* amorphous InGaZnO4 of low density (4.75 g/cm³), O atom (bonded to 1 In, 1 Ga and 1 Zn; 3.33 Å from the defect) at an O vacancy (charge +2; the missing O was bonded to 2 In and 1 Ga; nearest metals Ga at 2.0 Å, In at 2.4 Å, Zn at 2.8 Å, Ga at 2.8 Å and In at 2.8 Å): r²SCAN (remark: not checked against measurements; a learned potential made the glass; includes a lasting rearrangement of the glass; without the cell's charged background, about 0.2 eV higher per unit of positive charge; with the core hole its sign may differ) O 1s binding energy shift without final-state effects, relative to the O average in the defect-free film -0.30 eV, defect-induced initial-state shift in the O 1s binding energy of the same atom -0.48 eV